DFT results

| Crystal | Space group | Method | Result |
|---|---|---|---|
| MnNa2Te2 | #72 | r2SCAN+rVV10 | average on-site force constant of Na 24 N/m; average on-site force constant of Mn 99 N/m; average on-site force constant of Te 77 N/m |
| Ir3MgSi7 | #167 | r²SCAN | average on-site force constant of Mg 39 N/m; average on-site force constant of Ir 288 N/m; average on-site force constant of Si 173 N/m |
| BaZn(CN2)2 | Pbca | r²SCAN | average on-site force constant of Ba 82 N/m; average on-site force constant of Zn 168 N/m; average on-site force constant of C 869 N/m; average on-site force constant of N 494 N/m |
| Ba3Ir2O9 | R-3c | r²SCAN | average on-site force constant of Ba 78 N/m; average on-site force constant of Ir 756 N/m; average on-site force constant of O 191 N/m |